[HSE03] rhombohedral Pb3ZnSe2Te2 [R-3m]: volume = 29.0 Å³/atom
[HSE06 hybrid DFT] tetragonal AgGaGeSe4 [I-4]: volume = 25.8 Å³/atom
[DFT-LDA] monoclinic SbBiTeSe2 [Cm]: volume = 28.6 Å³/atom
[HSE06 hybrid DFT] cubic YAu2Al [Fm-3m]: volume = 19.6 Å³/atom